{"formula": "amorphous InGaZnO4 with a low mass density of 5.53 g cm⁻³", "case": "Ga atom (bonded to 4 O; 3.58 Å from the defect) at interstitial H (charge -1; as H on metal; nearest metals In at 1.8 Å, In at 2.3 Å, Ga at 3.2 Å, Zn at 3.5 Å and Ga at 3.5 Å)", "xc": "DFT (r2SCAN)", "remark": "not checked against measurements; a learned potential made the glass; usually not the lowest form at this charge; without the cell's charged background, about 0.2 eV higher per unit of positive charge; with the core hole its sign may differ", "initial-state Ga 1s core-level binding energy shift relative to the Ga average in the defect-free film [eV]": -0.06, "initial-state Ga 1s core-level binding energy shift relative to the same atom in the defect-free structure [eV]": -0.17}
{"formula": "amorphous Ga2O3", "case": "Ga atom (bonded to 6 O; to 5 O without the defect; 3.56 Å from the defect) at interstitial H (charge -1; as a hydroxyl; nearest metals Ga at 2.4 Å, Ga at 2.4 Å, Ga at 2.8 Å, Ga at 3.2 Å and Ga at 3.4 Å)", "xc": "DFT (r2SCAN)", "remark": "not checked against measurements; a learned potential made the glass; metals trap two of the electrons, and in HSE06 such forms are almost never as stable as charge +1; includes a lasting rearrangement of the glass; without the cell's charged background, about 0.2 eV higher per unit of positive charge; with the core hole its sign may differ", "initial-state Ga 1s core-level binding energy shift relative to the Ga average in the defect-free film [eV]": -0.22, "initial-state Ga 1s core-level binding energy shift relative to the same atom in the defect-free structure [eV]": -0.52}
{"formula": "In-Ga-Zn oxide (amorphous, 1:1:2 metal atomic ratio)", "case": "Ga atom (neighbours O at 1.83, 1.85, 1.86 and 1.97 Å; nearest metal Zn at 3.18 Å), pristine, quenched model 5", "xc": "DFT (r2SCAN)", "remark": "not checked against measurements; a learned potential made the glass", "initial-state Ga 1s core-level binding energy shift relative to the Ga average in the defect-free film [eV]": -0.06}
{"formula": "amorphous In-Ga oxide (In:Ga = 1:5)", "case": "Ga atom (bonded to 4 O; 3.73 Å from the defect) at an O vacancy (charge +2; the missing O was bonded to 3 Ga; nearest metals Ga at 1.7 Å, Ga at 2.1 Å, Ga at 2.2 Å, Ga at 2.4 Å and Ga at 3.2 Å)", "xc": "DFT (r2SCAN)", "remark": "not checked against measurements; a learned potential made the glass; without the cell's charged background, about 0.2 eV higher per unit of positive charge; with the core hole its sign may differ", "initial-state Ga 1s core-level binding energy shift relative to the Ga average in the defect-free film [eV]": -0.11, "initial-state Ga 1s core-level binding energy shift relative to the same atom in the defect-free structure [eV]": 0.10}
{"formula": "In-Ga-Zn oxide (amorphous, 1:4:1 metal atomic ratio)", "case": "Ga atom (bonded to 4 O; to 5 O without the defect; 2.05 Å from the defect) at an O vacancy (charge +2; the missing O was bonded to 3 Ga; nearest metals Ga at 2.0 Å, Ga at 2.1 Å, Ga at 2.2 Å, Ga at 2.9 Å and Ga at 3.5 Å)", "xc": "DFT (r2SCAN)", "remark": "not checked against measurements; a learned potential made the glass; includes a lasting rearrangement of the glass; without the cell's charged background, about 0.2 eV higher per unit of positive charge; with the core hole its sign may differ", "initial-state Ga 1s core-level binding energy shift relative to the Ga average in the defect-free film [eV]": 0.61, "initial-state Ga 1s core-level binding energy shift relative to the same atom in the defect-free structure [eV]": 0.50}
{"formula": "In-Ga-Zn oxide (amorphous, 1:2:1 metal atomic ratio)", "case": "Ga atom (bonded to 5 O; 2.79 Å from the defect) at an O vacancy holding one H (charge -1; as H on metal; the missing O was bonded to 1 Ga and 3 Zn; nearest metals Zn at 1.7 Å, Zn at 1.8 Å, Zn at 2.3 Å, Ga at 2.8 Å and In at 3.5 Å)", "xc": "DFT (r2SCAN)", "remark": "not checked against measurements; a learned potential made the glass; metals trap two of the electrons, and in HSE06 such forms are almost never as stable as charge +1; without the cell's charged background, about 0.2 eV higher per unit of positive charge; with the core hole its sign may differ", "initial-state Ga 1s core-level binding energy shift relative to the Ga average in the defect-free film [eV]": -0.01, "initial-state Ga 1s core-level binding energy shift relative to the same atom in the defect-free structure [eV]": 0.55}
{"formula": "a-InGaO (In:Ga = 1:2)", "case": "Ga atom (bonded to 4 O and 1 H; to 5 O without the defect; 1.91 Å from the defect) at an O vacancy holding two H (charge 0; as two H on metals; the missing O was bonded to 4 Ga; nearest metals Ga at 1.6 Å, Ga at 2.1 Å, Ga at 2.3 Å, Ga at 2.3 Å and Ga at 3.2 Å)", "xc": "DFT (r2SCAN)", "remark": "not checked against measurements; a learned potential made the glass; with the core hole its sign may differ", "initial-state Ga 1s core-level binding energy shift relative to the Ga average in the defect-free film [eV]": 0.24, "initial-state Ga 1s core-level binding energy shift relative to the same atom in the defect-free structure [eV]": 0.18}
{"formula": "a-GaZnO (Ga:Zn = 1:2)", "case": "Ga atom (bonded to 4 O; 3.54 Å from the defect) at an O vacancy (charge 0; the missing O was bonded to 2 Ga and 2 Zn; nearest metals Ga at 1.6 Å, Ga at 1.7 Å, Zn at 2.6 Å, Zn at 2.8 Å and Zn at 3.3 Å)", "xc": "DFT (r2SCAN)", "remark": "not checked against measurements; a learned potential made the glass; includes a lasting rearrangement of the glass; with the core hole its sign may differ", "initial-state Ga 1s core-level binding energy shift relative to the Ga average in the defect-free film [eV]": -0.02, "initial-state Ga 1s core-level binding energy shift relative to the same atom in the defect-free structure [eV]": 0.05}
{"formula": "In-Ga-Zn oxide (amorphous, 2:3:1 metal atomic ratio)", "case": "Ga atom (bonded to 4 O; to 5 O without the defect; 2.25 Å from the defect) at an O vacancy (charge 0; the missing O was bonded to 1 In and 3 Ga; nearest metals In at 1.8 Å, Ga at 2.0 Å, Ga at 2.3 Å, Ga at 2.3 Å and Zn at 3.5 Å)", "xc": "DFT (r2SCAN)", "remark": "not checked against measurements; a learned potential made the glass; with the core hole its sign may differ", "initial-state Ga 1s core-level binding energy shift relative to the Ga average in the defect-free film [eV]": 0.07, "initial-state Ga 1s core-level binding energy shift relative to the same atom in the defect-free structure [eV]": 0.26}
{"formula": "a-InGaO (In:Ga = 1:1)", "case": "Ga atom (bonded to 4 O; 2.41 Å from the defect) at interstitial H (charge -1; as a hydroxyl; nearest metals Ga at 2.4 Å, In at 2.6 Å, Ga at 2.9 Å, Ga at 3.0 Å and Ga at 3.1 Å)", "xc": "DFT (r2SCAN)", "remark": "not checked against measurements; a learned potential made the glass; metals trap two of the electrons, and in HSE06 such forms are almost never as stable as charge +1; includes a lasting rearrangement of the glass; without the cell's charged background, about 0.2 eV higher per unit of positive charge; with the core hole its sign may differ", "initial-state Ga 1s core-level binding energy shift relative to the Ga average in the defect-free film [eV]": 0.04, "initial-state Ga 1s core-level binding energy shift relative to the same atom in the defect-free structure [eV]": -0.19}
{"formula": "In-Ga-Zn oxide (amorphous, 2:1:1 metal atomic ratio)", "case": "Ga atom (bonded to 5 O; 3.94 Å from the defect) at an O vacancy (charge 0; the missing O was bonded to 3 In and 1 Zn; nearest metals Zn at 1.8 Å, In at 1.9 Å, In at 2.1 Å, In at 2.2 Å and In at 3.6 Å)", "xc": "DFT (r2SCAN)", "remark": "not checked against measurements; a learned potential made the glass; includes a lasting rearrangement of the glass; with the core hole its sign may differ", "initial-state Ga 1s core-level binding energy shift relative to the Ga average in the defect-free film [eV]": 0.07, "initial-state Ga 1s core-level binding energy shift relative to the same atom in the defect-free structure [eV]": -0.15}
{"formula": "a-InGaO (In:Ga = 2:1)", "case": "Ga atom (bonded to 4 O; 3.61 Å from the defect) at an O vacancy (charge 0; the missing O was bonded to 1 In and 2 Ga; nearest metals In at 1.7 Å, Ga at 1.8 Å, Ga at 2.5 Å, Ga at 3.3 Å and In at 3.4 Å)", "xc": "DFT (r2SCAN)", "remark": "not checked against measurements; a learned potential made the glass; includes a lasting rearrangement of the glass; with the core hole its sign may differ", "initial-state Ga 1s core-level binding energy shift relative to the Ga average in the defect-free film [eV]": 0.66, "initial-state Ga 1s core-level binding energy shift relative to the same atom in the defect-free structure [eV]": 0.17}